Calculated properties

- zircon-type hafnium orthosilicate: GW (G₀W₀@r²SCAN) calculated minimum direct band gap 8.59 eV, Z factor at the valence band edge 0.79, QP renormalization factor Z_CBM 0.83, calculated band-gap energy (incl. SOC) 8.21 eV, calculated min. direct gap (incl. SOC) 8.59 eV [lab value: HfSiO4 (amorphous): band gap = 6.0 eV]
- CoAlF6 (#2): r²SCAN+U shifted to the HSE06 gap n(0) 1.53, optical permittivity ε_opt 2.35, 589 nm refractive index 1.56, long-wavelength Δn 0.034, birefringence value (Δn) at λ = 589 nm 0.039, Abbe number (νd) 26
- Sr2Ni3PdAs4 (#115): r²SCAN ΔHf -0.74 eV atom⁻¹
- Ca2RhO3 (#71): r²SCAN real part of the relative permittivity at 633 nm 2.8, imaginary part of the relative permittivity at 633 nm 0.53
- Rb4CuCd3F12 (#139): r²SCAN hull distance 17 meV atom⁻¹, cohesion energy 3.64 eV atom⁻¹, crystallographic density Dx 4.93 g/cc
- Zr3InC2 MAX phase: r²SCAN ε2^inter(0.5 eV) 36, ε2^inter(0.75 eV) 28, ε2^inter(1 eV) 21, ε2^inter(1.25 eV) 17, ε2^inter(1.5 eV) 18, ε2^inter(2 eV) 19
- MnSb2F12 (#2): r²SCAN+U+rVV10 shifted to the HSE06 gap optical absorption edge at 1 μm⁻¹ (direct transitions only) 5.22 eV, calculated absorption onset relative to the band gap 0.58 eV, optical absorption edge at 10 μm⁻¹ (direct transitions only) 5.76 eV, 589 nm absorption coefficient due to k-conserving transitions 0.00 per μm, ideal solar cell efficiency η (thickness L = 0.5 μm, direct absorption) 0.0 %
- NiPt4Cu (P4/mmm): r²SCAN L* (CIELAB colour) 87, colour parameter a* 0.00, CIELAB b* (+ yellow, − blue) 4, colour coordinate C* (CIELAB) 4